* reaction Ir(CH2CHCHCH2)(Cp)* → Ir(CH2CHCHCH2)* + (Cp)* on Ir(211) precovered with 7.7 O per nm², cell cross-section 1.82 nm^2: harmonic transition-state theory on rev-vdW-DF2 (remark: this method missed its lab check on clean surfaces' barriers; the barrier may be too high, as the path starts above the reactants' lowest state; DFT didn't follow the whole path; may be too fast, as any rise to the separated fragments isn't counted) log10 of the forward rate constant in s⁻¹ at 200 °C -6.4, log10 of the forward rate constant in s⁻¹ at 300 °C -3.2, log10 of the forward rate constant in s⁻¹ at 400 °C -0.9, log10 of the reactive uptake coefficient at 300 °C, excluding site blocking by the layer -2.3
* elementary step cyclo[C(CH₂CH₃)CH₂CH₂CH₂CH₂]* → cyclo[C(CH₂CH₃)CH₂CH₂CH₂CH]* + H* on the Co/Si-terminated CoSi₂(110) surface: harmonic transition-state theory on optB88-vdW//rev-vdW-DF2 (remark: the same calculation in rev-vdW-DF2 missed its lab check on barriers) log10 of the forward rate constant in s⁻¹ at 200 °C 6.6, log10 of the forward rate constant in s⁻¹ at 300 °C 7.7, log10 of the forward rate constant in s⁻¹ at 400 °C 8.5, log10 of the site-normalized backward rate constant in s⁻¹ at unit coverages, 300 °C 5.8